{"compound": "bare β-Si3N4 (0001) surface", "system": "Co atom (in C12H9Co2O6; bonded to 5 C and Co; one of 2 alike) of reacted dicobalt hexacarbonyl tert-butylacetylene (split into C12H9Co2O6 (on N and Si) and H (on N)), surface coverage 0.67 nm⁻²", "method": "HSE06 ΔSCF on r2SCAN+rVV10 geometries", "remark": "not checked against measurements; the surface is metastable, as it has a lower form; other products may be lower; less sure for a transition metal in a compound", "core-level Co 2p3/2 binding-energy shift (relative to Co bonded to 5 C and Co in gaseous CCTBA) [eV]": -0.75}
{"compound": "bare Ni(111)", "system": "ordered monolayer of the carboxylic acid C12H24O3 (R-COOH → RCOO* + ½ H2, R = 11-hydroxyundecyl), 5.5 molecules per nm², 2 per cell", "method": "rev-vdW-DF2", "remark": "not checked against measurements", "grafting energy per molecule from the vapour onto the ungrafted surface (favourable when negative) [eV]": -1.76, "area-normalised energy of reaction between the uncoated substrate and the vapour (negative when exothermic) [eV/nm²]": -9.7, "bare-surface work function Φ_0 [eV]": 5.37}
{"compound": "amorphous In-Ga-Zn oxide (In:Ga:Zn = 2:1:3)", "system": "In atom (with a share of the trapped electrons; neighbours O at 2.20, 2.23, 2.26 and 2.45 Å; nearest metal Zn at 2.65 Å; 3.23 Å from the defect) at interstitial H (charge -1; as a hydroxyl; nearest metals Zn at 2.5 Å, Zn at 2.6 Å, In at 2.8 Å, Ga at 3.0 Å and In at 3.2 Å)", "method": "r2SCAN meta-GGA", "remark": "a learned potential made the glass; it may ionize in a larger cell; metals trap two of the electrons, and in HSE06 such forms are almost never as stable as charge +1; includes a lasting rearrangement of the glass", "defect-induced increase in the s-electron population of the atom's sphere": 0.22}
{"compound": "amorphous In-Zn-O with In:Zn = 2:1", "system": "O atom (bonded to 3 In and 1 Zn; 2.81 Å from the defect) at interstitial H (charge -1; as a hydroxyl; nearest metals Zn at 2.5 Å, In at 2.5 Å, Zn at 2.5 Å, In at 2.9 Å and Zn at 3.1 Å)", "method": "r2SCAN meta-GGA", "remark": "such values missed their lab check; a learned potential made the glass; it may ionize in a larger cell; metals trap two of the electrons, and in HSE06 such forms are almost never as stable as charge +1", "¹⁷O quadrupole coupling constant (C_Q) [MHz]": 3.25, "electric field gradient asymmetry parameter": 0.72}